| Compound | Case | Theory | Remark | Optical permittivity perpendicular to c | Optical permittivity along c |
|---|---|---|---|---|---|
| Be/Ge co-substituted wurtzite AlN with cation-site fractions of 8.33% Be and 8.33% Ge | stress-free, one quasi-random Al40Be4Ge4N48 cell | PBEsol | the same calculation in r2SCAN+rVV10 missed its lab check | 4.71 | 4.97 |